CaLaZn (space group Cm) was studied in r²SCAN+SOC, where its volume equals 30.6 A^3/atom.
Within DFT (PBEsol), Ti3WAl2 (space group P-3m1) is found to have a C33 of 288.8 GPa, a C44 of 71.35 GPa, a ν_VRH of 0.284, a polycrystalline longitudinal sound velocity of 6.141 km s⁻¹, a polycrystalline shear wave velocity of 3.370 km s⁻¹ and a Debye characteristic temperature from elastic data of 447.3 K.
InAl2P3 (space group I-4m2) (+2% biaxial strain in the (001) plane) was studied in DFT (r2SCAN), where its strain energy equals 6.490 meV/atom and its average in-plane normal stress (+ tensile, − compressive) equals 2.318 GPa.
SrCaNH (space group R3m) was studied in DFT (PBEsol), where its lowest zone-center optical phonon frequency (negative if imaginary) equals 142.7 cm^-1, its direction-averaged optical dielectric constant equals 5.660 and its direction-averaged n(0) equals 2.379.
MgZn5O6 (space group P-3m1) (+1% uniaxial strain along [0001]) was studied in DFT (PBEsol) (remark: without LO-TO splitting), where its highest-frequency Γ mode without LO–TO splitting equals 590 cm^-1.
Within WC, GaBiTe2 (space group R-3m) is found to have a formation energy per atom of -0.22 eV per atom.
Ga3In2Bi5 (space group I-4m2) was studied in PET-OMat-S (machine-learned potential), where its volume equals 36.4 A^3/atom.
SnGe (space group C2/m) (at 4 GPa) was studied in hybrid DFT (HSE06), where its volume equals 26.9 A^3/atom.